Task: estimate the r²SCAN+U result for usovite-type Ba2CaCuV2F14.
Answer: shear modulus 29 GPa and Young's modulus 75 GPa

Task: estimate the r²SCAN result for Lu2ZrO5 [C2/m, no. 12].
Answer: shear modulus 65 GPa and Young's modulus 170 GPa

Task: estimate the r²SCAN result for PbSc2S4 [Pnma, no. 62].
Answer: shear modulus 37 GPa and Young's modulus 96 GPa

Q: What does r²SCAN+U give for Y5W2O12 [C2/m, no. 12]?
A: The shear modulus is 79 GPa and the Young's modulus is 206 GPa.

Task: estimate the r²SCAN+rVV10 result for RbBS2 [R-3c].
Answer: shear modulus 5 GPa and Young's modulus 14 GPa

Q: What does r²SCAN give for normal spinel MgIn2S4?
A: The shear modulus is 28 GPa and the Young's modulus is 73 GPa.

Task: estimate the r²SCAN result for stannite Cu2CdSnS4 [I-42m, no. 121].
Answer: shear modulus 26 GPa and Young's modulus 69 GPa

Task: estimate the r²SCAN result for Ca2Pd2Cu [Immm, no. 71].
Answer: shear modulus 29 GPa and Young's modulus 78 GPa

Task: estimate the r²SCAN+U result for spinel MgIn2O4 [Fd-3m, no. 227].
Answer: shear modulus 65 GPa and Young's modulus 170 GPa

Task: estimate the r²SCAN+rVV10 result for monoclinic Sr2ScSbO6.
Answer: shear modulus 89 GPa and Young's modulus 226 GPa

Task: estimate the r²SCAN result for HgNiO2 [R-3m, no. 166].
Answer: shear modulus 29 GPa and Young's modulus 80 GPa

Q: What does r²SCAN+D4 give for 1T-IrTe2?
A: The shear modulus is 26 GPa and the Young's modulus is 69 GPa.

Task: estimate the r²SCAN result for BiZr2O2 [I4/mmm, no. 139].
Answer: shear modulus 72 GPa and Young's modulus 185 GPa

Task: estimate the r²SCAN result for PtAs [P21/c].
Answer: shear modulus 55 GPa and Young's modulus 145 GPa

Q: What does r²SCAN give for Pm5Ag3 [I4/mcm, no. 140]?
A: The shear modulus is 16 GPa and the Young's modulus is 44 GPa.

Q: What does r²SCAN give for AgCdGaTe3 [Cm, no. 8]?
A: The shear modulus is 16 GPa and the Young's modulus is 42 GPa.

Q: What does r²SCAN+rVV10 give for Cs2PdCl6 [Fm-3m, no. 225]?
A: The shear modulus is 9 GPa and the Young's modulus is 23 GPa.

Task: estimate the r²SCAN result for ScHfTi6N8 [Fm-3m, no. 225].
Answer: shear modulus 190 GPa and Young's modulus 463 GPa

Q: What does r²SCAN give for KVO3 [Pbcm, no. 57]?
A: The shear modulus is 11 GPa and the Young's modulus is 31 GPa.

Task: estimate the r²SCAN result for TaBe [Cmcm, no. 63].
Answer: shear modulus 101 GPa and Young's modulus 259 GPa

Q: What does r²SCAN give for TiW3P4 [Pm, no. 6]?
A: The shear modulus is 117 GPa and the Young's modulus is 291 GPa.

Q: What does r²SCAN give for Ga5As3Se3 [Cm, no. 8]?
A: The shear modulus is 34 GPa and the Young's modulus is 84 GPa.

Q: What does r²SCAN+U give for LiGdUF8 [I-4, no. 82]?
A: The shear modulus is 17 GPa and the Young's modulus is 45 GPa.

Task: estimate the r²SCAN+U result for CaV3O7 [Pnma, no. 62].
Answer: shear modulus 39 GPa and Young's modulus 96 GPa

Task: estimate the r²SCAN result for MgZnTeSe [Pca21, no. 29].
Answer: shear modulus 20 GPa and Young's modulus 53 GPa

Task: estimate the r²SCAN result for MnCoB [Fmmm, no. 69].
Answer: shear modulus 143 GPa and Young's modulus 346 GPa

Task: estimate the r²SCAN result for Er3Fe5O12 garnet.
Answer: shear modulus 77 GPa and Young's modulus 201 GPa

Task: estimate the r²SCAN+U result for Ag2CuMnO4 [P2/m, no. 10].
Answer: shear modulus 38 GPa and Young's modulus 104 GPa

Q: What does r²SCAN+rVV10 give for Mg3MoN4 [Pmn21]?
A: The shear modulus is 58 GPa and the Young's modulus is 152 GPa.

Q: What does GGA-PBEsol give for BaAg3Al5 [Cmcm, no. 63]?
A: The shear modulus is 32 GPa and the Young's modulus is 85 GPa.

Q: What does r²SCAN+rVV10 give for In7AlSb8 [F-43m, no. 216]?
A: The shear modulus is 23 GPa and the Young's modulus is 60 GPa.

Q: What does r²SCAN+rVV10 give for CdZnGe2P4 [I-4, no. 82]?
A: The shear modulus is 46 GPa and the Young's modulus is 116 GPa.